DFT results

PBEsol predicts that the point defect Be_{Co} in β-cobalt metal (1 in 27) has a lattice constant a of 3.455 Å, a mean distance from the doped site to its 12 nearest neighbours of 2.443 Å and a change in volume per atom of -0.982 %.